Simulation summary

formula & space group & functional & V/N [Å^3/atom] \\
\hline
BaZn(CO₃)₂ & No. 19 & r2SCANh & 13 \\